Calculated properties

| crystal | symmetry | system | functional | remark | result |
|---|---|---|---|---|---|
| cubic La2O3 | Ia-3 | silicon on the oxygen site | DFT (r2SCAN) | - | no. of unpaired e⁻ (charge +6) 0.0; no. of unpaired e⁻ (charge +5) 1; no. of unpaired e⁻ (charge +4) 0.0; no. of unpaired e⁻ (charge +3) 1; no. of unpaired e⁻ (charge +2) 0.0; no. of unpaired e⁻ (charge 0) 0.0 |
| α-AlF3 | R-3c | manganese interstitial | DFT (r2SCAN) | a lower state may be missing | no. of unpaired e⁻ (charge +2) 5; no. of unpaired e⁻ (charge +1) 4; local magnetic moment on the Mn atom in charge state +2, within its PAW sphere 4.64 μB; local magnetic moment on the Mn atom in charge state +1, within its PAW sphere 3.82 μB |
| ordered In0.125Al0.875N | Cm | lead on the aluminum site, an ordered alloy, on the 2a site with 4 N neighbours at a mean 1.91 Å | DFT (r2SCAN) | - | no. of unpaired e⁻ (charge +1) 0.0; no. of unpaired e⁻ (charge 0) 1; no. of unpaired e⁻ (charge -1) 0.0; local magnetic moment on the Pb atom in charge state 0, within its PAW sphere 0.14 μB |
| ordered Ga0.75Al0.25P | P-43m | strontium on the aluminum site, an ordered alloy | DFT (r2SCAN) | the spin is unsure | no. of unpaired e⁻ (charge 0) 1; no. of unpaired e⁻ (charge -1) 0.0; local magnetic moment on the Sr atom in charge state 0, within its PAW sphere 0.04 μB |
| ordered AlSb0.75As0.25 | P-43m | tin on the aluminum site, an ordered alloy | r2SCAN+rVV10 | - | no. of unpaired e⁻ (charge +1) 0.0; no. of unpaired e⁻ (charge 0) 1 |
| PbZrO3 | Pbam | interstitial Co | DFT (r2SCAN) | a lower state may be missing | no. of unpaired e⁻ (charge -3) 0.0; local magnetic moment on the Co atom in charge state +5, within its PAW sphere 1.52 μB; local magnetic moment on the Co atom in charge state +3, within its PAW sphere 1.66 μB; local magnetic moment on the Co atom in charge state +2, within its PAW sphere 0.86 μB; local magnetic moment on the Co atom in charge state +1, within its PAW sphere 1.81 μB; local magnetic moment on the Co atom in charge state 0, within its PAW sphere 1.18 μB |
| 3R-MoS2 | R3m | Ba on Mo's site | r2SCAN+rVV10 | the spin is unsure | no. of unpaired e⁻ (charge 0) 2 |
| hafnium oxide HfO2 | Pca2_1 | sodium on the hafnium site | DFT (r2SCAN) | - | no. of unpaired e⁻ (charge +1) 0.0 |
| orthorhombic Sb2Se3 | Pnma | interstitial Cr | r2SCAN+rVV10 | a lower state may be missing | no. of unpaired e⁻ (charge +3) 3; no. of unpaired e⁻ (charge +2) 4; no. of unpaired e⁻ (charge -1) 3; no. of unpaired e⁻ (charge -3) 3; local magnetic moment on the Cr atom in charge state +3, within its PAW sphere 2.81 μB; local magnetic moment on the Cr atom in charge state +2, within its PAW sphere 3.31 μB |
| GaAl7N8 | Cm | vanadium (V, which isn't a vacancy) on Ga's site, an ordered alloy | DFT (r2SCAN) | - | no. of unpaired e⁻ (charge +2) 0.0; no. of unpaired e⁻ (charge +1) 1; no. of unpaired e⁻ (charge 0) 2; no. of unpaired e⁻ (charge -1) 3; local magnetic moment on the V atom in charge state +1, within its PAW sphere 0.96 μB; local magnetic moment on the V atom in charge state 0, within its PAW sphere 1.80 μB |
| α-quartz GeO2 | P3121 | Ce on Ge's site | DFT (r2SCAN) | - | no. of unpaired e⁻ (charge +2) 0.0; no. of unpaired e⁻ (charge +1) 1; no. of unpaired e⁻ (charge 0) 0.0; no. of unpaired e⁻ (charge -1) 1; local magnetic moment on the Ce atom in charge state -1, within its PAW sphere 0.81 μB |
| Aurivillius-phase SrBi2Ta2O9 | Cmc21 | Li on Bi's site | DFT (r2SCAN) | the spin is unsure | no. of unpaired e⁻ (charge +3) 1; no. of unpaired e⁻ (charge +2) 2; no. of unpaired e⁻ (charge -2) 0.0; local magnetic moment on the Li atom in charge state +3, within its PAW sphere 0.00 μB; local magnetic moment on the Li atom in charge state +2, within its PAW sphere 0.01 μB |
| cubic O3Sc2 | - | silver interstitial | DFT (r2SCAN) | the spin is unsure; a lower state may be missing; the guest may have taken a host atom's site | no. of unpaired e⁻ (charge -1) 0.0 |
| normal spinel Al2MgO4 | - | silicon on the magnesium site | DFT (r2SCAN) | - | no. of unpaired e⁻ (charge +2) 0.0; no. of unpaired e⁻ (charge +1) 1; no. of unpaired e⁻ (charge 0) 0.0 |
| InAl3P4 | P-43m | Ni on In's site, an ordered alloy | DFT (r2SCAN) | - | no. of unpaired e⁻ (charge 0) 3; no. of unpaired e⁻ (charge -1) 2; no. of unpaired e⁻ (charge -2) 1; local magnetic moment on the Ni atom in charge state 0, within its PAW sphere 1.35 μB; local magnetic moment on the Ni atom in charge state -1, within its PAW sphere 1.22 μB; local magnetic moment on the Ni atom in charge state -2, within its PAW sphere 0.77 μB |
| HfZrO4 | P21 | Ba on Zr's site, an ordered alloy | DFT (r2SCAN) | - | no. of unpaired e⁻ (charge 0) 0.0; no. of unpaired e⁻ (charge -1) 1; no. of unpaired e⁻ (charge -2) 0.0 |
| ceria (CeO2) | - | argon interstitial | DFT (r2SCAN) | the spin is unsure; a lower state may be missing | no. of unpaired e⁻ (charge 0) 0.0 |
| Al8SbAs7 | F-43m | I on As's site, an ordered alloy, on the 4b site with 4 Al neighbours at a mean 2.48 Å | DFT (r2SCAN) | - | no. of unpaired e⁻ (charge +2) 0.0; no. of unpaired e⁻ (charge +1) 1; no. of unpaired e⁻ (charge 0) 0.0; local magnetic moment on the I atom in charge state +1, within its PAW sphere 0.00 μB |
| ordered Mg0.5Zn0.5O | Pmc2_1 | palladium on the zinc site, an ordered alloy | DFT (r2SCAN) | the spin is unsure | no. of unpaired e⁻ (charge +2) 2; no. of unpaired e⁻ (charge +1) 3; no. of unpaired e⁻ (charge 0) 2; no. of unpaired e⁻ (charge -1) 1; local magnetic moment on the Pd atom in charge state +2, within its PAW sphere 0.92 μB; local magnetic moment on the Pd atom in charge state +1, within its PAW sphere 1.58 μB |
| trigonal Te | P3_121 | iron interstitial | r2SCAN+rVV10 | a lower state may be missing | no. of unpaired e⁻ (charge +2) 4; no. of unpaired e⁻ (charge +1) 3; no. of unpaired e⁻ (charge 0) 2; local magnetic moment on the Fe atom in charge state +2, within its PAW sphere 3.17 μB; local magnetic moment on the Fe atom in charge state +1, within its PAW sphere 2.86 μB; local magnetic moment on the Fe atom in charge state 0, within its PAW sphere 2.52 μB |
| cubic Y2O3 | Ia-3 | Ca on Y's site, on the 8a site with 6 O neighbours at a mean 2.28 Å | DFT (r2SCAN) | - | no. of unpaired e⁻ (charge +1) 0.0 |
| c-BN | - | platinum on the boron site | DFT (r2SCAN) | the spin is unsure | no. of unpaired e⁻ (charge +3) 0.0; no. of unpaired e⁻ (charge +2) 1; no. of unpaired e⁻ (charge 0) 3; no. of unpaired e⁻ (charge -1) 2; no. of unpaired e⁻ (charge -2) 1; no. of unpaired e⁻ (charge -3) 0.0 |
| ordered Mg0.125Zn0.875Se | F-43m | molybdenum interstitial, an ordered alloy | DFT (r2SCAN) | the spin is unsure; a lower state may be missing | no. of unpaired e⁻ (charge +3) 3; no. of unpaired e⁻ (charge +2) 2; no. of unpaired e⁻ (charge +1) 1; no. of unpaired e⁻ (charge 0) 0.0; local magnetic moment on the Mo atom in charge state +3, within its PAW sphere 2.42 μB; local magnetic moment on the Mo atom in charge state +2, within its PAW sphere 1.64 μB |
| ferroelectric LiTaO3 | R3c | Co on Li's site | DFT (r2SCAN) | - | no. of unpaired e⁻ (charge +5) 3; no. of unpaired e⁻ (charge +4) 2; no. of unpaired e⁻ (charge +3) 1; no. of unpaired e⁻ (charge +2) 0.0; no. of unpaired e⁻ (charge +1) 3; no. of unpaired e⁻ (charge 0) 2 |
| alpha-CaF2 | - | platinum interstitial | DFT (r2SCAN) | the spin is unsure; a lower state may be missing | no. of unpaired e⁻ (charge +1) 1; no. of unpaired e⁻ (charge 0) 0.0; no. of unpaired e⁻ (charge -2) 0.0; local magnetic moment on the Pt atom in charge state +1, within its PAW sphere 0.83 μB |
| w-InN | - | manganese on the indium site | DFT (r2SCAN) | - | no. of unpaired e⁻ (charge +2) 2; local magnetic moment on the Mn atom in charge state +2, within its PAW sphere 1.97 μB |
| zinc-blende GaP | - | iridium on the gallium site | DFT (r2SCAN) | the spin is unsure | no. of unpaired e⁻ (charge +2) 0.0; no. of unpaired e⁻ (charge +1) 1; no. of unpaired e⁻ (charge 0) 0.0; no. of unpaired e⁻ (charge -1) 1; local magnetic moment on the Ir atom in charge state +1, within its PAW sphere 0.36 μB; local magnetic moment on the Ir atom in charge state -1, within its PAW sphere 0.39 μB |
| zinc-blende AlSb | - | manganese interstitial | r2SCAN+rVV10 | a lower state may be missing | no. of unpaired e⁻ (charge +2) 5; no. of unpaired e⁻ (charge +1) 4; local magnetic moment on the Mn atom in charge state +2, within its PAW sphere 4.16 μB; local magnetic moment on the Mn atom in charge state +1, within its PAW sphere 3.74 μB |